First-principles data

We ran scalar-relativistic PBE0 on a neutral Ar atom interacting with a neutral Sc atom in vacuum (lowest-lying state found, measured from the free-atom dissociation limit) (remark: not checked against measurements) and found that its interatomic potential energy U(r) at r = 0.2 Å is 7385.2 eV, its interatomic potential energy U(r) at r = 0.25 Å is 4761.1 eV, its interatomic potential energy U(r) at r = 0.3 Å is 3161.5 eV, its interatomic potential energy U(r) at r = 0.35 Å is 2164.6 eV, its interatomic potential energy U(r) at r = 0.4 Å is 1539.8 eV and its interatomic potential energy U(r) at r = 0.45 Å is 1130.6 eV.